DFT results

Cs2PdBr4 [I4/mmm]
functional: r2SCAN-L
energy of formation: -1.45 eV per atom

Ga4NP3 [P3m1]
functional: DFT (r2SCAN)
energy of formation: -0.35 eV per atom

Ta2InAl [I-4m2]
functional: rev-vdW-DF2
energy of formation: 0.12 eV per atom

Sn2STe [Pmn21]
functional: SCAN
remark: doubtful: it includes the strain energy of another functional's geometry
energy of formation: -0.30 eV per atom

Hf2IrNi3 [R-3m]
functional: AM05
energy of formation: -0.62 eV per atom

Cd3S2Se [Imm2]
functional: DFT (PBEsol)
energy of formation: -0.62 eV per atom

Be4MgSe4Te [Imm2]
functional: PET-OMat-S (machine-learned potential)
energy of formation: -0.75 eV per atom

YGa4N5 [I4/m]
functional: DFT (r2SCAN)
energy of formation: -0.46 eV per atom

KNaLiAsS4 [I-4]
functional: optPBE-vdW
energy of formation: -0.99 eV per atom

Ba2Ag2AsSb [P-6m2]
functional: DFT (LDA)
remark: doubtful: it includes the strain energy of another functional's geometry
energy of formation: -0.76 eV per atom

MgYCu4 [F-43m]
functional: MS-B86bl
energy of formation: -0.25 eV per atom

AlIn2GaS2Se4 [P1]
functional: r2SCAN+D3(BJ)-ATM
remark: doubtful: it includes the strain energy of another functional's geometry
energy of formation: -0.81 eV per atom

Na2ThSb2 [P-3m1]
functional: DFT (r2SCAN)
energy of formation: -0.82 eV per atom

Pb4SnSe3Te2 [R3m]
functional: r2SCAN+rVV10+SOC
remark: doubtful: it includes the strain energy of another functional's geometry
energy of formation: -0.46 eV per atom

LaPtNiSi [R3m]
functional: r2SCAN+rVV10
energy of formation: -0.88 eV per atom

Al3Au2Zn [P4/mmm]
functional: hybrid DFT (HSE06)
remark: doubtful: it includes the strain energy of another functional's geometry
energy of formation: -0.17 eV per atom

MgTiNiCu [F-43m]
functional: MACE-MPA-0 (machine-learned potential)
energy of formation: -0.18 eV per atom

HfTiW4 [F-43m]
functional: SCAN
remark: doubtful: it includes the strain energy of another functional's geometry
energy of formation: -0.08 eV per atom

SrCa2In3Bi6 [C2/m]
functional: DFT (PBEsol)
energy of formation: -0.45 eV per atom

NbO2 [P63/mmc]
functional: HSE06+D3(BJ)
energy of formation: -2.18 eV per atom
experiment: NbO2 (I41/a): formation enthalpy = -790 kJ/mol

TiP-type ZrP
functional: DFT (r2SCAN)
energy of formation: -1.57 eV per atom

Cd3HgS3Se [Amm2]
functional: MS0
energy of formation: -0.52 eV per atom

K2YScTe4 [P2/m]
functional: DFT (PBEsol)
energy of formation: -1.31 eV per atom

Li2CuAsS4 [I-42m]
functional: r2SCAN+D3(BJ)
remark: doubtful: it includes the strain energy of another functional's geometry
energy of formation: -0.77 eV per atom

Ni2As [Immm]
functional: DFT (PBEsol)
energy of formation: -0.23 eV per atom

Zr2Pt3Al [R-3m]
functional: DFT (PBEsol)
energy of formation: -0.99 eV per atom

InB3P2Sb2 [P-4m2]
functional: LAK
energy of formation: 0.17 eV per atom

W2PtNi [Pmm2]
functional: MACE-MPA-0 (machine-learned potential)
energy of formation: -0.07 eV per atom

HfCo2Si2 [I4/mmm]
functional: MS0
energy of formation: -0.66 eV per atom

Hf2SnS4Se2 [P3m1]
functional: DFT (LDA)
remark: doubtful: it includes the strain energy of another functional's geometry
energy of formation: -1.20 eV per atom

BaCu2Al [R-3m]
functional: DFT (LDA)
energy of formation: -0.18 eV per atom

Cu2CdSnSSe3 [Cm]
functional: MACE-MPA-0 (machine-learned potential)
energy of formation: -0.39 eV per atom